Simulation summary

Pd7Pt3 (space group C2/m, monoclinic) by HSEsol -> calculated band-gap energy 0.0 eV
Pb4AuAgCa2 (space group P-4m2, tetragonal) by HSE06 -> calculated band-gap energy 0.0 eV
InNiRh2C (space group P4/mmm, tetragonal), neutral Va_In defect, vs. pure elements, 30 atoms/cell by WC (remark: doubtful: it includes the strain energy of another functional's geometry) -> defect formation enthalpy ΔHf 2.1 eV
Ni5Pt2Fe3 (110) (space group P4/mmm, tetragonal), film thickness 3.7 Å by HSE06 (remark: doubtful: the run may have ended in a false, metastable or unconverged electronic or spin state) -> total magnetic moment per atom 1.5 Bohr magnetons per atom
Sc4RhInGa2 (space group R-3m) by PBEsol -> mean density of states in a window of roughly ±0.2 eV centred on EF 0.521 states/eV per atom
GaInPd2Ca (100) (space group P4/nmm, tetragonal), film thickness 4.3 Å by HSEsol (remark: doubtful) -> work function φ 3.8 eV
AlZn2BaGe (100) (space group I4mm, tetragonal), film thickness 13.3 Å by HISS+SOC -> calculated band-gap energy 0.0 eV
SnTi4Te8 (space group R-3m, rhombohedral), neutral N_i defect, 26-atom simulation cell by r2SCAN (remark: doubtful: the moment doesn't fit the electron count, so bands are partly filled on this k-mesh) -> total spin moment per cell 0.766 μ_B, largest local spin magnetic moment μ_spin 0.567 μ_B
CaAu2In2, (100) film, about 9 Å thick (on the ordered crystal's own axes), with Sn for the outermost In by PBEsol -> average nearest-neighbor distance ⟨dNN⟩ 2.811 angstrom, thickness between the outermost atoms 6.949 angstrom, distance from a substituted site to the nearest host atom in the film 2.770 angstrom
Zn4CaSr3 (space group P4/mmm, tetragonal), Hf_Ca defect, substituted fraction x = 1/4 by PBEsol -> mean density of states in a window of roughly ±0.4 eV centred on EF 0.676 states/eV per atom
SnCsS3, (110)-oriented film, about 7 Å thick, with tellurium in place of the outermost sulfur by HSE06 -> calculated minimum direct energy gap 2.529 eV
Zr4C2TeSe (11-20) (space group P-6m2, hexagonal), film thickness 8.7 Å by r2SCAN+SOC -> work function φ 3.7 eV
VSi2 (space group P3212, trigonal), Zn_Si defect, substituted fraction x = 1/18 by r2SCAN -> ΔE_sub 1.0 eV
CoAsO4 (space group C2/m) by sX-LDA -> electron effective mass m* 0.53 mₑ
WCrN2 (space group Cm, monoclinic), neutral N_i defect, 32-atom simulation cell by HSE06 -> mean density of states in a window of roughly ±0.4 eV centred on EF 0.163 states/eV per atom, spin polarization around the Fermi energy -9.25 %, total spin moment per cell 0.423 μ_B, largest local spin magnetic moment μ_spin 3.041 μ_B
GaAlN2 (space group P3m1, trigonal), neutral Va_Al defect (site 1 of 2), 32-atom simulation cell by PBEsol+D3 -> total spin moment per cell 2.901 μ_B, largest local spin magnetic moment μ_spin 0.605 μ_B